DFT results

A Nb-on-Sn substitution (Nb_Sn) in BiSnSbO6 in #163 (under the most favorable growth conditions for the defect) was studied in r2SCAN with HSE06 band edges, where its formation energy with Fermi level in mid gap equals 0.18 eV. MnFe2Pd9 in #123 was studied in r2SCAN + spin-orbit coupling, where its magnetic anisotropy constant equals -0.0091 MJ/m³ and its magnetic anisotropy energy equals -0.0033 meV per magnetic atom. LaIrAl2 in #166 was studied in r2SCAN, where its quadrupole coupling size (Ir) equals 89.8 MHz and its highest NQR line (Ir) equals 44.9 MHz. Within r2SCAN with HSE06 band edges, a Ba-on-Cs substitution (Ba_Cs) in CsScMo2O8 in #164 (under the most favorable growth conditions for the defect) (remark: further charges may be stable) is found to have a formation energy with Fermi level in mid gap of -0.11 eV. Within r2SCAN + spin-orbit coupling, Al6Ge5 in #167 (remark: The undoped crystal's own electrons and holes change the coefficient by 10 μV/K or more up to 10¹⁸ per cm³ at 600 K and up to 10¹⁹ at 900 K, and the second set's often at heavier doping and lower temperature too. Those values, of which some even have their sign reversed, hang on the gap, and on giving electrons and holes the same relaxation time. r2SCAN usually makes a gap too narrow. HSE06 gives these bands a gap of 0.78 eV) is found to have a undoped Seebeck coefficient (a, 300 K) of -122 μV/K. The 197Au Mössbauer spectrum of Ti2MoAu2 in #65 was studied in r2SCAN, where its quadrupole splitting (Au) equals -3.40 mm/s, its field gradient Vzz (Au) equals -28.4 ×10²¹ V/m² and its field gradient's asymmetry (Au) equals 0.91. Free carriers (electrons) in CaSb4Te7 in #164 was studied in HSE06 + spin-orbit coupling, where its highest power factor over relaxation time (300 K) equals 1.8 ×10¹⁰ W/(m K² s), its highest power factor over relaxation time (600 K) equals 4.9 ×10¹⁰ W/(m K² s) and its highest power factor over relaxation time (900 K) equals 13 ×10¹⁰ W/(m K² s). Within r2SCAN + spin-orbit coupling, MoMn2GeN in #127 is found to have an orbital moments (spins along c, Mn) of 0.013 μB and an orbital moments (spins along a, Mn) of 0.030 μB. Within r2SCAN with HSE06 band edges, a S-on-O substitution (S_O) in B-type Sc2O3 in #12 (Wyckoff position 2a at (0, 0, 0), chemical potentials most favourable to the defect) (remark: further charges may be stable) is found to have a formation energy with Fermi level at valence band top (charge +3) of -1.34 eV and a formation energy with Fermi level at valence band top (charge +1) of 0.88 eV. La6AsO12 in #148 was studied in HSE06, where its calculated band gap equals 0.40 eV. Ca2La3N4 in #12 was studied in HSE06, where its calculated least direct gap equals 0.64 eV. Ba3O2Cl in #12 was studied in r2SCAN+rVV10, where its electrons per atom (filled shells, Ba 5p) equals 5.8, its band centre from the valence band top (filled shells, Ba 5p) equals -13.40 eV, its electrons per atom (filled shells, O 2p) equals 5.3, its band centre from the valence band top (filled shells, O 2p) equals -3.17 eV, its electrons per atom (filled shells, Cl 3p) equals 5.7 and its band centre from the valence band top (filled shells, Cl 3p) equals -5.33 eV.